r²SCAN + T-matrix and Boltzmann transport gives Zn$_{\mathrm{C}}$ in 4H-silicon carbide (4H, C(h) site, neutral charge state, 2 unpaired electrons, defect concentration 1×10²⁰ cm⁻³, directionally averaged) (remark: this method missed its lab check; leaves out scattering by the defect's spin or reorientation; may not be converged in the phonon mesh) a LTC at 300 K with a 20 nm boundary MFP of 21.5 W/mK, a LTC at 300 K with a 100 nm boundary MFP of 39.6 W/mK and a LTC at 300 K with a 1000 nm boundary MFP of 59.9 W/mK.

ωB97M-V//ωB97X-D3(BJ) predicts that cleavage of free SeF$_3$⁺ into SeF$_2$ and F with the charge retained on the F fragment (remark: not checked against measurements) has a dissociation energy D_0 of 11.31 eV.

HSE06-D3(BJ)//r²SCAN+rVV10 predicts that the etch step (*O)SiF3 + CF4(g) → *OCF3 + SiF4(g) (CF4 breaking the last Si-O back bond; once the site has reacted with 2 HF) on α-cristobalite SiO$_2$ cut along the (101) plane and hydroxylated to 4.9 Q³ Si–OH groups per nm² (periodic slab with a lateral area of 1.63 nm²) has a calculated electronic band gap of the thin slab prior to the step, with surface states included of 7.73 eV, a highest occupied orbital energy of the initial slab on the absolute vacuum scale of -9.20 eV, a lowest unoccupied level of the slab relative to the vacuum level before reaction of -1.47 eV, a calculated electronic band gap of the thin slab in the transition structure, with surface states included of 3.37 eV, a calculated band gap E$_g$ of the thin slab after reaction (surface states included, any gas-phase product removed) of 7.70 eV and a vacuum-aligned highest occupied level of the product slab, free of gaseous products of -9.03 eV.

RPBE gives Cu at the Mo(110)/TiN(111) coincidence interface with N-terminated TiN (solute coverage 1 atom per 0.98 nm², 14:13 coincidence cell, 0.8° rotation, TiN strained 0.2% and -2.7%) (remark: the same calculation in r2SCAN missed its lab check; an idealized interface, with no sites tried inside the TiN; the fracture surfaces are metastable) a Rice-Wang ΔW$_{sep}$ per solute, solute retained on the cleaved Mo surface (< 0 embrittling) of -1.12 eV.

HSE06 hybrid DFT predicts that V_O near the interface of m-HfO$_2$ (001) over amorphous SiO$_2$ (at a depth of 3.5 Å in amorphous SiO$_2$ from interface 2, 2-fold coordinated by Si) (remark: one site in one model; includes a wider rearrangement of the stack; this method missed its lab check) has a disproportionation energy U_eff for 2 D^q → D^(q+1) + D^(q−1), q = +1 of -1.82 eV.

r²SCAN+rVV10 predicts that the reaction OH(surface) + HBr(g) → Br(surface) + H2O(g) on hydroxylated bixbyite In2O3(111), with 3.4 bridging OH per nm², after replacing 2.3 OH per nm² by Br (1.78 nm² cell) (remark: not checked against measurements) has a mean energy of reaction for building up this coverage from zero of -1.10 eV and a mean reaction energy between 1.1 nm⁻² and this coverage of -0.93 eV.

r2SCAN meta-GGA gives Ga,Ta:HfO$_2$, orthorhombic Pbcn, 12.5% Ga + 12.5% Ta on cation sites (relaxed lattice parameters and positions (zero stress), one Hf$_{24}$Ga$_4$Ta$_4$O$_{64}$ SQS, no configurational averaging) (remark: not checked against measurements) a calculated bandgap energy (counting any defect levels) of 4.19 eV.

HSE06 hybrid DFT predicts that C on Al's site in wurtzite AlN (P63mc) (charge -2, spin 1/2, about Cs symmetry, nucleus: Al with 4 N at 1.88 to 1.95 Å, 3.15 Å from the atom with the most spin, mean of 2 alike) (remark: this charge is never the stable one; the isotropic part lacks core polarization) has a ²⁷Al isotropic hyperfine coupling constant of 43.4 MHz and a ²⁷Al anisotropic hyperfine constant b (A∥ = a + 2b) of 2.69 MHz.

r²SCAN-D4//ωB97X-D3(BJ) predicts that the gas-phase dissociative ionization e⁻ + Mo(EtCp)(CO)2 → Mo(EtCp)(CO)⁺ + CO + 2 e⁻ (remark: not checked against measurements) has a thermodynamic threshold energy at 0 K of 8.63 eV.

r²SCAN+rVV10 predicts that the reaction Hf* + 4 Cl* + 2 C2H6(g) → Hf vacancy + HfCl2(C2H5)2(g) + 2 HCl(g) at a top Hf atom (originally bonded to 4 O and 3 Cl) on Cl-terminated m-HfO$_2$($\bar{1}$11) (9.2 Cl nm⁻²) (lateral cell area of 1.31 nm²) (remark: this method missed its lab check on which materials etch; includes the strain of a crowded layer; may include a rearrangement of the surface) has an overall reaction energy per removed atom of 5.95 eV.

r2SCAN meta-GGA predicts that Ir$_{\mathrm{Ge}}$ in diamond-cubic germanium (net magnetization 0 μB (q = +1), 1 μB (q = 0)) has a generalized coordinate change ΔQ, charge states +1/0 of 0.62 amu^½ Å and a max. atomic displacement, +1/0 of 0.01 Å.

r²SCAN+rVV10 predicts that wurtzite AlN co-doped with 25% Mg and 25% Hf on the cation sublattice, with the dopants restricted to every other basal plane (Al$_{24}$Mg$_{12}$Hf$_{12}$N$_{48}$ supercell, cell relaxed to zero stress, no domain walls) (remark: not checked against measurements) has a stress-form piezoelectric constant (e33) of 2.08 C/m2, a stress-form piezoelectric constant (e31) of -0.55 C/m2, a stress-form piezoelectric constant (e15) of -0.35 C/m2 and an e$_{31}$,eff of a substrate-clamped thin film of -1.82 C/m2.

rev-vdW-DF2 gives AlHF$_2$ adsorbed on the Al-terminated Al$_3$Ti(110) surface (remark: this method missed its lab check) a chemisorption or physisorption energy (negative if bound) of -1.86 eV and a formation energy with Al(s), HF(g) and H$_2$(g) as reference states of -4.07 eV.

ωB97X-D3(BJ) predicts that gaseous SiH2BrI⁺ (doublet, cation of: bromoiodosilane) has a net Hirshfeld charge on the Si atom of 0.43 e, a partial charge per H atom (Hirshfeld) of 0.00 e, a net Hirshfeld charge on the Br atom of 0.16 e, a net Hirshfeld charge on the I atom of 0.42 e, a Hirshfeld ρ$_s$(Si) of 0.01 and a per-atom H Hirshfeld spin population of 0.00.

DD-r²SCAN gives Rh$_{\mathrm{Zr}}$ in m-zirconia (net magnetization 3 μB (q = +2), 2 μB (q = +1)) (remark: the same atoms are lower as another defect; such values missed their lab check) an energy released on relaxing charge state +2 from the equilibrium geometry of charge state +1 to its own of 0.93 eV, a Huang–Rhys factor in charge state +2, starting from the geometry of charge state +1 of 23, an effective phonon energy ħΩ in charge state +2, along the +2/+1 configuration coordinate of 34 meV, an energy released on relaxing charge state +1 from the equilibrium geometry of charge state +2 to its own of 1.20 eV, a Huang–Rhys factor in charge state +1, starting from the geometry of charge state +2 of 28 and an effective phonon energy ħΩ in charge state +1, along the +2/+1 configuration coordinate of 37 meV.

LAK on r²SCAN geometries gives an O atom (neighbours Zn at 1.93 Å (which has 4 O), In at 2.13 Å (5 O), In at 2.13 Å (5 O), Zn at 2.40 Å (6 O); 2.49 Å from the defect) at an O vacancy holding two H (charge +1; as two H on metals; the missing O was bonded to 1 Ga and 3 Zn; nearest metals Zn at 1.8 Å, Zn at 1.9 Å, Zn at 2.6 Å, Ga at 3.1 Å and In at 3.4 Å) in amorphous InGaZnO4 (remark: a learned potential made the glass; the structure isn't a minimum in HSE06; this form is never the stable one in HSE06) an A$_{iso}$(¹⁷O) of -26.1 MHz, a smallest-magnitude principal value of the ¹⁷O hyperfine tensor of -8.4 MHz, a principal ¹⁷O hyperfine coupling constant of intermediate magnitude of -8.7 MHz and a largest-magnitude ¹⁷O A-tensor principal component of -61.2 MHz.

ωB97X-D3(BJ) predicts that gaseous WSCl3 (name: trichlorosulfidotungsten) has a lowest Hirshfeld spin population on a single Cl atom of 0.03 and a maximum Hirshfeld spin population on a single Cl atom of 0.10.

r²SCAN+rVV10 gives a full inhibitor layer of bis(dimethylamino)dimethylsilane (bound by SiMe2(NMe2)2 → SiC6H17N2* + ½ H2) on bare Cu(111) (1.48 nm² cell, 2.0 molecules per nm²) (remark: the full layer is unfavourable at 200 °C and 100 Pa; this layer may not form) a largest opening diameter after removal of the most weakly bound molecule of 5.5 Å, a van der Waals surface coverage of 0.95, a diameter of the largest opening between the molecules of 1.1 Å and a mean vertical distance from the surface to the molecules' topmost atoms of 6.1 Å.

r²SCAN+rVV10 predicts that tetragonal P42/nmc ZrO$_2$ co-doped with Ta on 3.12% of cation sites and N on 1.56% of anion sites (relaxed lattice parameters and positions (zero stress), one Zr$_{31}$TaO$_{63}$N SQS, no configurational averaging) has an average AIM (Bader) charge of Ta of 2.89 e, an average AIM (Bader) charge of Zr of 2.70 e, an average AIM (Bader) charge of O of -1.35 e and an average AIM (Bader) charge of N of -1.62 e.

DFT (PBEsol) gives randomly placed interstitial C atoms in Ti (P63/mmc) (3.1 per 100 lattice sites) an electronic density of states at the Fermi energy, N(E$_F$) of 0.85 states/(eV atom).

harmonic transition-state theory on r²SCAN+rVV10//rev-vdW-DF2 predicts that Al(CH3)Cl2(ads) → AlCl2(ads) + CH3(ads) on Co(0001) (remark: the same calculation in rev-vdW-DF2 missed its lab check on barriers; no saddle, as the path falls straight to the products; a reactant or product has no intact minimum) has a log10(k$_{rev}$/s⁻¹) at 300 °C, per site at unit coverages of 8.7.

HISS predicts that Ge$_{\mathrm{N}}$ in beta-silicon nitride (nitrogen site having 3 silicon neighbours, mean distance 1.74 Å, excess of spin-up over spin-down worth 0 μB at charge +3 and 1 μB at charge +2, charge +2 relaxed to a metastable form) (remark: it has rearranged away from the named sites; one charge is never the lowest (negative U); such values missed their lab check) has a vertical photoluminescence energy for electron capture at charge +3 of 3.68 eV, a vertical photoionization energy for electron emission from charge state +2 of 6.35 eV, a vertical transition energy for radiative hole capture, initial charge state +2 of 0.28 eV and a vertical absorption energy for exciting a valence band electron to the defect at charge +3 of 2.94 eV.

r²SCAN+rVV10 predicts that polar o-Hf$_{0.5}$Zr$_{0.5}$O$_2$ with 6.25% of the cations replaced by Sc and 1.56% of the O sites left vacant as compensation (Hf$_{15}$Zr$_{15}$Sc$_2$O$_{63}$ SQS supercell, one configuration, matched to the polar phase's (001) plane at 0% biaxial strain, own lowest-energy orientation) has a Sc effective coordination number of 6.2, a mean interatomic distance from Sc to its bonded neighbors of 2.137 Å, a Hf effective coordination number of 6.7, a mean interatomic distance from Hf to its bonded neighbors of 2.129 Å, a Zr effective coordination number of 6.7 and a mean interatomic distance from Zr to its bonded neighbors of 2.142 Å.

ωB97M-V//ωB97X-D3(BJ) predicts that the gas-phase dissociation MnMe(CO)4⁻ → MnMe(CO)3⁻ + CO (remark: not checked against measurements; the double hybrid and the other functionals disagree) has a dissociation energy D_0 of 1.52 eV.

transition-state theory on rev-vdW-DF2//r²SCAN+rVV10 gives the reaction H* + H* → H2(g) (recombinative desorption) at neighbouring atoms of two dimers in one row (Si-H and Si-H) on otherwise clean Si(001)-2×1, with one Sb atom in the nearest like top site that isn't bonded to the site (2.36 nm² cell) (remark: r2SCAN+rVV10 missed its lab check on barriers; a bare dimer is flat rather than buckled in some state) a log₁₀ of the first-order rate constant for barrier crossing at 400 °C, in s⁻¹ of -0.9, a log₁₀ of the first-order rate constant for barrier crossing at 600 °C, in s⁻¹ of 2.6, a log₁₀ of the first-order rate constant for barrier crossing at 800 °C, in s⁻¹ of 4.7 and a log₁₀ of the first-order rate constant for barrier crossing at 1000 °C, in s⁻¹ of 6.2.

HSE06 on r²SCAN geometries predicts that an O atom (bonded to 2 Ga and 1 Zn at 1.90 to 1.96 Å) in a-In–Ga–Zn–O with cation ratio In:Ga:Zn = 1:2:1 (defect-free, melt-quenched sample 1) (remark: such values missed their lab check; a learned potential made the glass) has a ¹⁷O NMR quadrupolar coupling parameter C_Q of -5.51 MHz.

HSE06 hybrid DFT predicts that a Si dangling bond (backed by two C and one N) with added H near the interface of nitrided SiO2 on 4H-SiC(11-20) (0.7 Å deep in the 4H-SiC, measured from interface 2) (remark: one site in one model; a lower structure may be missing; this method missed its lab check) has an E$_b$(H) at constant q = 0 (vs. free H atom, E$_b$ > 0 means bound) of 3.91 eV, a binding energy of H relative to the gas-phase atom (Fermi energy at the valence-band maximum of 4H-SiC, positive if favourable) of 2.50 eV, an energy released on binding a free H atom with the Fermi level in the middle of the 4H-SiC band gap of 3.91 eV and a binding energy relative to an isolated H atom with the Fermi level at the conduction band minimum of 4H-SiC (positive = bound) of 3.54 eV.

r2SCAN meta-GGA gives an O atom (bonded to 2 Ga and 1 Zn; 2.88 Å from the defect) at an O vacancy holding one H (charge -1; as H on metal; the missing O was bonded to 2 In and 1 Ga; nearest metals Ga at 1.8 Å, In at 1.8 Å, In at 2.0 Å, Ga at 3.2 Å and Ga at 3.2 Å) in amorphous In-Ga-Zn oxide (In:Ga:Zn = 1:3:2) (remark: not checked against measurements; a learned potential made the glass; it may ionize in a larger cell; metals trap two of the electrons, and in HSE06 such forms are almost never as stable as charge +1; without the cell's charged background, about 0.2 eV higher per unit of positive charge; with the core hole its sign may differ) an O 1s BE shift (initial state only) vs. mean O BE of the defect-free film of -0.52 eV and an O 1s binding energy shift in the initial-state approximation, relative to the same atom without the defect of 0.04 eV.

ωB97M-V//ωB97X-D3(BJ) gives the gas-phase dissociation GeMe(OMe)⁻ → GeMe + OCH3⁻ (remark: not checked against measurements) a dissociation energy D_0 of 2.67 eV.

r²SCAN-D4//ωB97X-D3(BJ) predicts that the gas-phase dissociation MgClBr → MgBr + Cl (remark: not checked against measurements) has a ΔE$_{diss}$(0 K) of 4.66 eV.

rev-vdW-DF2 predicts that CCC adsorbed on Si-terminated TiSi$_2$(111) (Strukturbericht C54) (remark: the surface itself rearranges) has a nearest surface Si distance from adsorbate C of 1.82 Å, a nearest surface Ti distance from adsorbate C of 2.19 Å and a longest C–C bond in the adsorbed species of 1.45 Å.

ωB97M-V//ωB97X-D3(BJ) gives the electron-induced heterolytic cleavage CHF$_2$Br → CHF$_2$⁺ + Br⁻ in the gas phase (remark: not checked against measurements) a thermodynamic threshold energy at 0 K of 8.28 eV.